According to SevenNet-0 (machine-learned potential), tetragonal CaMg3Sr2 [P4/mmm, no. 123] has a lowest zone-centre optic mode frequency (negative when imaginary) of 58.73 1/cm.
According to DFT (r2SCAN), monoclinic AlIrLi2O4 [P2/m, no. 10] (under biaxial strain of +2% in the (100) plane) has a lowest zone-centre optic mode frequency (negative when imaginary) of 109.5 1/cm, a direction-averaged optical dielectric constant of 4.204 and a n∞ (orientational average) of 2.050.
At the BEEF-vdW level, Heusler Fe2GeTi (in the unit cell of TiFe2Si) shows a lowest zone-centre optic mode frequency (negative when imaginary) of 262.1 1/cm.
According to PET-OMat-S (machine-learned potential), orthorhombic Bi2Mn [Pnnm, no. 58] (remark: not the ground state) has a lowest zone-centre optic mode frequency (negative when imaginary) of 46.09 1/cm.
At the PET-OMat-S (machine-learned potential) level, tetragonal AlCuTe4Zn2 [I-42m, no. 121] shows a lowest zone-centre optic mode frequency (negative when imaginary) of 53.95 1/cm, a lattice thermal conductivity at 300 K, averaged over x, y and z of 8.175 W/m·K, a κL perpendicular to c at 300 K of 8.318 W/m·K, a c-axis lattice thermal conductivity at 300 K of 7.890 W/m·K and a lattice thermal conductivity (κxx + κyy + κzz)/3 at 300 K with one isotope per element of 8.371 W/m·K.
At the DFT (r2SCAN) level, tetragonal CrNb5 [P4/mmm, no. 123] shows a lowest zone-centre optic mode frequency (negative when imaginary) of 30.27 1/cm.
According to DFT-PBEsol, monoclinic O6SrW2 [C2/m, no. 12] (under biaxial strain of -0.5% in the (001) plane) has a lowest zone-centre optic mode frequency (negative when imaginary) of 110.3 1/cm.
At the hybrid DFT (HSE06) level, rhombohedral Li3S3SeV [R3m, no. 160] shows a lowest zone-centre optic mode frequency (negative when imaginary) of 71.71 1/cm.
At the DFT (r2SCAN) level, monoclinic ordered BaHf0.5Zr0.5P2 [P2/m, no. 10] shows a lowest zone-centre optic mode frequency (negative when imaginary) of 74.21 1/cm.
According to DFT (r2SCAN), rhombohedral Cr3N2 [R-3m, no. 166] (uniaxial [1-100] strain of -2.4%, laterally clamped) has a lowest zone-centre optic mode frequency (negative when imaginary) of 168.3 1/cm.
According to DFT-PBEsol, orthorhombic ordered ZrTaSi0.5Ge0.5 [Imma, no. 74] has a lowest zone-centre optic mode frequency (negative when imaginary) of 60.54 1/cm.
At the DFT (LDA) level, triclinic ordered YAl0.5In0.5I4 [P-1, no. 2] shows a lowest zone-centre optic mode frequency (negative when imaginary) of 22.56 1/cm.
According to DFT-PBEsol, TaV2SiC4 [P3m1] (-1% biaxial strain in the (10-10) plane) has a lowest zone-centre optic mode frequency (negative when imaginary) of 72.53 1/cm.
According to DFT (r2SCAN), SnNb2O6 [C2/c] has a lowest zone-centre optic mode frequency (negative when imaginary) of 49.26 1/cm, a direction-averaged optical dielectric constant of 6.223 and a n∞ (orientational average) of 2.494.
At the hybrid DFT (HSE06) level, δ′-NbN [P63/mmc] (+0.75% uniaxial strain along [1-100]) shows a lowest zone-centre optic mode frequency (negative when imaginary) of 176.2 1/cm.
At the DFT (r2SCAN) level, GeSn8C [R3m] shows a lowest zone-centre optic mode frequency (negative when imaginary) of 27.78 1/cm.